First-principles data

When the ligand redistribution B(CH3)3(g) + AlCl3(g) → BCl(CH3)2(g) + Al(CH3)Cl2(g) is calculated with PW6B95-D3(BJ)//ωB97X-D3(BJ) (remark: not checked against measurements), the enthalpy of reaction at 298 K is 39.2 kJ mol⁻¹. We ran rev-vdW-DF2 on the reaction CHCHCHCCH* → CHCHCHC* + CH* on Co/Si-terminated CoSi(100) (remark: not checked against measurements) and found that its reaction energy with each species adsorbed separately is -0.15 eV. We ran HSE06 ΔSCF on r²SCAN geometries on the B(Si)–Zr(Si) pair in quartz (silicon dioxide) in P3221, No. 154 (charge -1, atom: B with 4 O at 1.46 to 1.49 Å, part of the defect) (remark: such values missed their lab check, which had only other elements) and found that its B 1s core-level shift with respect to B_Si in the -1 charge state is -0.38 eV. We ran r²SCAN + T-matrix and Boltzmann transport on the point defect Na(C) in carbon in Fd-3m, No. 227 (charge +1, 2 unpaired electrons, no free-carrier scattering) (remark: this method missed its lab check on dopants that give free carriers; leaves out scattering by the defect's spin or reorientation; rough, as its spin state depends on the k-points) and found that its defect concentration nd that lowers κL by 10% at 300 K is 1.5e+18 per cm³ and its defect concentration nd that lowers κL by 50% at 300 K is 2.2e+19 per cm³. We ran LAK with a full core hole on r²SCAN geometries on an O atom (neighbours Ga at 1.82 Å (which has 4 O), In at 2.15 Å (6 O), In at 2.18 Å (5 O)) in low-density amorphous structure of InGaZnO4 at 5.24 grams per cubic centimetre (defect-free, quenched sample 4, 1 eV broadening, energy scale calibrated to ZnO's measured peak) (remark: not checked against measurements; a learned potential made the glass) and found that its σ_peak (O K-edge absorption, 1st of 3 peaks) is 1.12 Mb, its O K-edge XAS peak cross-section (peak 2 of 3) is 0.73 Mb and its O K-edge XANES intensity at the top of peak 3 of 3 (as a cross section) is 0.52 Mb. We ran r²SCAN+rVV10//rev-vdW-DF2 on the reaction MoH2(EtCp)2* → MoH2(cyclo[C(CHCH3)CHCHCHCH])(EtCp)* + H* on Mo(110) (remark: the same calculation in rev-vdW-DF2 missed its lab check; it probably has a faster way to split) and found that its activation energy from the adsorbed reactant is 0.30 eV and its Ea,app (from the gas-phase reactant) is -4.93 eV. When the aqueous cleavage of the Si-N bond of Si(OH)2-NH in the ring Si(OH)2NH(SiH2NH)3 (a cluster model of silicon nitride) by HF2⁻ (3 further explicit waters, etchant at 1 mol/L, associative path) is calculated with ωB97M-V/C-PCM//B3LYP-D4 (remark: this method missed its lab check; in ωB97M-V/SMD it lies below a neighboring minimum, so is no barrier from that side), the ΔG(separated reactants → Si-N cleavage TS3) at 25 °C is 22.3 kJ mol⁻¹. We ran DFT-PBEsol on SrTiO3 perovskite with 2 Gd on Sr sites and 1 strontium vacancy per 4 f.u. (lowest arrangement found, stress-free, space group Pm, pseudocubic axes a ≤ b ≤ c, single domain at 0 K and fixed strain) (remark: the same calculation in r2SCAN+rVV10 missed its lab check; the cell is polar, so this may be a frozen ferroelectric's response; omits the quantum motion that keeps real SrTiO3 non-polar) and found that its mean zero-frequency dielectric permittivity ε(0) is 61.1, its static dielectric constant along a is 57.9, its static permittivity εb is 34.3 and its static dielectric constant along c is 91.0. We ran RPBE on diffusion of P along the fcc Cu Σ5 (210)[001] symmetric tilt GB (remark: the same calculation in r2SCAN missed its lab check) and found that its diffusion activation energy along [001], including any defect formation is 0.79 eV, its diffusion activation energy along [1-20], including any defect formation is 1.21 eV, its change in diffusion activation energy from bulk to boundary (direction of lowest activation energy) is -0.50 eV and its difference between grain-boundary and bulk activation energies plus segregation energy (lowest-barrier direction) is -1.30 eV. When the gas-phase reaction BH3(NH2Me) → BH3 + MeNH2 is calculated with a collision-limit estimate on CCSD(T)//PBE0-D3(BJ) (remark: not checked against measurements), the log10 of an upper bound on the high-pressure rate constant in s⁻¹ at 200 °C is 2.7, the log10 of an upper bound on the high-pressure rate constant in s⁻¹ at 300 °C is 5.3 and the log10 of an upper bound on the high-pressure rate constant in s⁻¹ at 400 °C is 7.2. We ran r²SCAN with HSE06 band edges on the point defect Cl(Si) in diamond cubic silicon (remark: a charge may not be stable) and found that its most positive stable charge is 2 e. When wurtzite AlN co-doped with Zn (25% of cation sites) and Si (25% of cation sites) (stress-free, one quasi-random Al24Zn12Si12N48 cell, uniform polarization reversal through the layered hexagonal structure) is calculated with DFT-r2SCAN (remark: the same calculation in r2SCAN+rVV10 missed its lab check; real films switch at far lower fields), the ideal coercive field from the steepest point of the switching energy profile, forward is 47.4 MV/cm and the homogeneous-switching coercive field from the path's steepest slope, backward is 45.5 MV/cm. When a regular silicon-silicon bond near the interface of SiO2 with (001) silicon (structural model 3) (1.6 Å into the Si from interface 1, at a site bonded to 1 O + 3 Si, Fermi level at the VBM of Si) is calculated with DFT-r2SCAN (remark: one site in one model; not checked against measurements), the E_f(q = +1) relative to the neutral as-built site is 1.22 eV and the E_f(q = 0) relative to the neutral as-built site is 0.00 eV. When Mo(CO)6 adsorbed on a full inhibitor layer of benzotriazole (bound by benzotriazole + NH2* → C6H4N3* + NH3; 3.4 per nm²) on amorphous Si3N4 with 4.3 NH2 and 4.3 NH per nm² (1.16 nm² cell) is calculated with optB88-vdW//r²SCAN+rVV10 (remark: not checked against measurements; one patch of a glass that a learned potential made; the slab has a lower form), the energy change on adsorption of the intact molecule (negative if bound) is -0.81 eV. We ran ωB97M-V//ωB97X-D3(BJ) on gaseous CoBr(CO)3⁻ (anion of: bromotricarbonylcobalt) and found that its lowest-energy spin multiplicity is 2. We ran r²SCAN on HSE06 geometries on Cu on Ge's site in rutile GeO2 in P42/mnm (charge -1, spin 1, about D2h symmetry, nucleus: O with 3 Ge at 1.89 Å, 4.35 Å from the atom with the most spin, mean of 2 alike) (remark: in a test radical the isotropic part was over 25% off the all-electron value) and found that its a_iso(¹⁷O) is -5.13 MHz and its anisotropic ¹⁷O hyperfine coupling constant b (A∥ = a + 2b) is -1.52 MHz.